Compound  Space group  Case  experimental value  Method  Surface energy γ [J m-2]
Ag3BiCd2O6(110)  C2/m  top layer half a layer of Ag, then O  -  r²SCAN  0.83
chalcopyrite BeGeN2(110)  -  top layer BeGeN2, then BeGeN2  -  r²SCAN  2.32
C2H7GdO8S(010)  P-1  top layer H (out of HO), then C (out of CH2O), H2O (out of CH2O), H, C, O (out of HO) and H  -  r2SCAN+rVV10  0.29
LaRhAsN(102)  P4/nmm  top layer half a layer of N, then Rh  -  r²SCAN  0.76
Nb3Si2(201)  P4/mbm  top layer Si, then Nb  -  r²SCAN  2.18
CaPtSb(100)  Pnma  top layer Ca, then PtSb  -  r²SCAN  0.87
NiAs-type MnAs(0001)  -  top layer half a layer of As, then Mn  -  r²SCAN  1.19
TmNiSi2  Cmcm  (131) surface, ending in Ni over Si  -  r²SCAN  1.47
TbIr4B4  P42/n  (001) surface, ending in Ir2B2 over Tb  -  r²SCAN  2.23
LaAu(110)  Cmcm  top layer Au, then La  -  r²SCAN  0.97
CaCO3  P-1  (-111) surface, ending in 2 O over O  CaCO3 (R-3c): surface energy = 0.23 J/m² (single crystal, 298 K)  r²SCAN  0.45
PdP2O6(210)  Pmna  top layer half a layer of O, then PO  -  r²SCAN  0.87
Ca7Ni4Sn13(100)  P4/m  top layer half a layer of Ca, then Sn  -  r²SCAN  0.82
BiMnGaO5(100)  Pbam  top layer BiO2, then GaO2  -  r2SCAN+U  0.91
Ba2LaCu2TaO8(102)  P4/mmm  top layer half a layer of LaO, then O  -  r²SCAN  1.22
CoIr4  I4/m  (100) surface, ending in half a plane of Co over Ir  -  r²SCAN  3.07